First-principles data

[transition-state theory on optB88-vdW//r2SCAN+rVV10 (no better than guessing on published processes)] bare W(110) vs. amorphous Si3N4 (4.3 nm⁻² NH2, 4.3 nm⁻² NH), initial uptake of tetrakis(dimethylamido)hafnium after the inhibitor C6H6 (100 Pa; a layer with a one-molecule gap in each cell wherever it stays), precursor pressure of 10 Pa (remark: r2SCAN+rVV10 missed its lab check on sticking probabilities; first steps on ideal surfaces, not a film's selectivity; one patch of a glass that a learned potential made; the slab has a lower form; this approach missed its lab check on selectivity; uptake on W(110) is rough): log10 of the uptake selectivity for W(110) over Si3N4 (ratio of rates) at 150 °C = -2.0, log10 of the uptake selectivity for W(110) over Si3N4 (ratio of rates) at 250 °C = -2.0, log10 of the uptake selectivity for W(110) over Si3N4 (ratio of rates) at 350 °C = -1.7
[transition-state theory on rev-vdW-DF2//r2SCAN+rVV10] bare molybdenum(110), methoxo(methyl)bis(methylcyclopentadienyl)hafnium adsorbed, A = 1.12 nm², P = 10 Pa (remark: this method missed its lab check on desorption; crowded by its periodic images; the adsorbed molecule has a nearly broken bond): log10(equilibrium coverage) of the molecularly adsorbed species at 250 °C, as a fraction of sites and with reactions neglected = 0.0